Calculated properties

formula; case; method; remark; O 1s core ionization energy (relative to the vacuum level of the surface with no adsorbate, calibrated using one experimental peak) [eV]; O 1s chemical shift referenced to the substrate's own O 1s line [eV]
α-cristobalite-phase SiO2(101) with 4.9 surface Si-H species per nm²; "O atom (in HO2; bonded to H and O; donating an H bond to O) of reacted O3 (split into OH (with H from the slab, on Si) and HO2 (with H from the slab, on Si)), at a coverage of 0.61/nm²"; PBEsol ΔSCF on r2SCAN+rVV10 geometries; "its lab check passed, but had no case like this; other products may be lower; less sure, as electrons probably drifted into a level that the hole pulls down"; 539.33; 1.63